| formula | space group | case | functional | defect formation energy [eV] |
|---|---|---|---|---|
| Nb7Rh | R-3m | neutral rhodium vacancy defect (VRh), 32-atom cell, Nb-rich | DFT (r2SCAN) | 2.81 |